Task: estimate the GGA-PBEsol result for ScAgSSe in Cm.
Answer: polycrystalline transverse sound velocity 1.983 km/s and elastic Debye temperature θ_D 245.7 K

Task: estimate the GGA-PBEsol result for Fe₈Ga in I4/mmm.
Answer: polycrystalline transverse sound velocity 3.366 km/s and elastic Debye temperature θ_D 501.2 K

Task: estimate the GGA-PBEsol result for Ca₂MgTe₃ in Cmcm.
Answer: polycrystalline transverse sound velocity 1.476 km/s and elastic Debye temperature θ_D 150.3 K

Q: What does GGA-PBEsol give for Co₃Ag₂Ru₃ in P3m1 (remark: not the ground state)?
A: The polycrystalline transverse sound velocity is 2.830 km/s and the elastic Debye temperature θ_D is 400.2 K.

Q: What does GGA-PBEsol give for ordered Sr₀.₅Ca₀.₅BiO₃ in R3?
A: The polycrystalline transverse sound velocity is 2.440 km/s and the elastic Debye temperature θ_D is 328.0 K.

Q: What does HSE06 hybrid DFT give for BeCdHgZnS₄ in Pm?
A: The polycrystalline transverse sound velocity is 2.368 km/s and the elastic Debye temperature θ_D is 286.3 K.

Q: What does GGA-PBEsol give for CuAuAl2S4 in I-4?
A: The polycrystalline transverse sound velocity is 2.184 km/s and the elastic Debye temperature θ_D is 274.3 K.

Task: estimate the DFT-LDA result for Rb2AuAs in Cmcm.
Answer: polycrystalline transverse sound velocity 1.387 km/s and elastic Debye temperature θ_D 149.3 K

Task: estimate the GGA-PBEsol result for In₂VAsO₈ in Amm2.
Answer: polycrystalline transverse sound velocity 2.857 km/s and elastic Debye temperature θ_D 398.6 K

Task: estimate the GGA-PBEsol result for Mg₂B₂C in C2/m.
Answer: polycrystalline transverse sound velocity 3.226 km/s and elastic Debye temperature θ_D 459.0 K

Task: estimate the GGA-PBEsol result for CuHg₂GaSe₃S in P1.
Answer: polycrystalline transverse sound velocity 1.755 km/s and elastic Debye temperature θ_D 203.6 K

Task: estimate the GGA-PBEsol result for Mg5TeSe4 in Immm.
Answer: polycrystalline transverse sound velocity 3.052 km/s and elastic Debye temperature θ_D 362.6 K